formula & case & method & remark & log10 of the forward rate coefficient in s⁻¹ at 200 °C & log10 of the forward rate coefficient in s⁻¹ at 300 °C & log10 of the forward rate coefficient in s⁻¹ at 400 °C \\
\hline
the reaction Rh(acac)(cod)* → Rh(cyclo[CH2CH2CHCHCH2CHCHCH])(acac)* + H* on Rh(111) precovered with 0.6 acac per nm² & 1.57 nm² cell, acac: acetylacetonate, cod: 1,5-cyclooctadiene & harmonic transition-state theory on RPBE//rev-vdW-DF2 & may be too fast, as any rise to the separated fragments isn't counted; the reactant is unbound in this method, so this means little & 4.2 & 5.8 & 6.9 \\